1. W (Im-3m), ordered alloy with Y on 1 of 16 W sites, neutral W15Y cell of symmetry Pm-3m: r2SCAN lattice constant a_avg expressed for the parent unit cell 3.194 angstrom